Calculated properties

compound & system & functional & work function [eV] \\
\hline
La3Bi7 & (010) film, about 13 Å thick, with Sb for the outermost Bi & hybrid DFT (HSE06) & 3.39 \\
Sc$_{2}$Au$_{3}$Ag & (110) slab, ca. 12 Å thick, outermost silver exchanged for copper & DFT (r2SCAN) & 4.18 \\